DFT-PBEsol run on hexagonal K4PCl (space group P-6m2) (remark: doubtful) finished: cell parameter along the c axis = 7.101 angstrom
MS2 run on trigonal GeSSe (space group P3m1) finished: calculated lowest direct bandgap = 1.050 eV
DFT-r2SCAN run on monoclinic Na2CO3 (space group C2/m), +3.6% equibiaxial strain in (100), other strain components zero (remark: doubtful) finished: hole effective mass (harmonic mean over directions) = 3.186 mₑ
DFT-r2SCAN run on NaO (space group Immm) finished: hole effective mass (harmonic mean over directions) = 2.755 mₑ
PET-OMat-S (machine-learned potential) run on Cs4LiFeBr8 (space group P4/mmm), +3% biaxial strain in the (001) plane finished: volume per atom = 49 Å3/atom
MACE-MPA-0 (machine-learned potential) run on WC-type NbN (space group P-6m2), -1.6% biaxial strain in the (0001) plane (remark: without LO-TO splitting) finished: highest phonon wavenumber at q = 0 (without LO–TO splitting) = 576 cm⁻¹
SevenNet-0 (machine-learned potential) run on orthorhombic NiFeB2 (space group Pmn2_1), +2% biaxial strain parallel to (001) finished: E(ε) − E(0) = 5.684 meV/atom, mean biaxial stress (tension positive) = 5.588 GPa
DFT-PBEsol run on cubic AlLaO3 (space group Pm-3m), +2% equibiaxial strain in (111), other strain components zero finished: minimum optical phonon frequency ω_min at the Γ point (imaginary modes negative) = 109.0 cm⁻¹
MACE-MPA-0+D3(BJ) (machine-learned potential) run on trigonal YLa5O9 (space group P3m1), -1.2% biaxial strain parallel to (0001) finished: E(ε) − E(0) = 3.168 meV/atom, mean biaxial stress (tension positive) = -2.723 GPa
DFT-PBEsol run on BaSrHf2O6 (space group P4/mmm) finished: calculated electronic band gap = 3.6 eV
DFT-r2SCAN run on orthorhombic ordered Hf0.5Ti0.5O2 (space group Pmmm), under uniaxial strain of +0.75% in the [010] direction finished: volume per atom = 12 Å3/atom
DFT-r2SCAN run on WSSe, two-dimensional crystal, under an in-plane biaxial strain of -1% (remark: doubtful) finished: E_vac − E_VBM = 5.9 eV